First-principles data

Q: What does r2SCAN+U give for low-temperature 2H-barium manganite (for T = 300 K)?
A: The median heat-carrier speed in the most thermally conductive direction is 7.4 km/s and the median lifetime of heat-carrying phonons along the direction of highest thermal conductivity is 4.1 ps.

Task: estimate the r2SCAN result for LiSiON in Pca21 (at 300 K).
Answer: median group velocity vg of the heat carriers in the most thermally resistive direction 3.1 km/s and median lifetime of heat-carrying phonons along the direction of lowest thermal conductivity 15 ps

Task: estimate the r2SCAN+rVV10 result for PtTe2F in C2/m (at 300 K).
Answer: median group velocity vg of the heat carriers in the most thermally resistive direction 0.77 km/s and median lifetime of heat-carrying phonons along the direction of lowest thermal conductivity 13 ps

Task: estimate the r2SCAN result for BKO8S2 in P4/ncc (for T = 300 K).
Answer: median group velocity vg of the heat carriers in the most thermally resistive direction 1.8 km/s and median lifetime of heat-carrying phonons along the direction of lowest thermal conductivity 5.7 ps

Q: What does r2SCAN give for AsBeLi in P4/nmm (for T = 300 K)?
A: The median heat-carrier speed in the most thermally conductive direction is 2.6 km/s and the median lifetime of heat-carrying phonons along the direction of highest thermal conductivity is 5.4 ps.

Q: What does r2SCAN+U give for Sr2YFeO5 in Cmc21 (at 600 K)?
A: The median heat-carrier speed in the most thermally conductive direction is 2.1 km/s and the median lifetime of heat-carrying phonons along the direction of highest thermal conductivity is 1.7 ps.

Task: estimate the r2SCAN result for GeO6Te2 in P2_1/c (for T = 600 K).
Answer: median heat-carrier speed in the most thermally conductive direction 2.0 km/s and median lifetime of heat-carrying phonons along the direction of highest thermal conductivity 8.5 ps

Task: estimate the r2SCAN result for La2CuTiS5 in Cmc21 (at 300 K).
Answer: median heat-carrier speed in the most thermally conductive direction 2.0 km/s and median lifetime of heat-carrying phonons along the direction of highest thermal conductivity 11 ps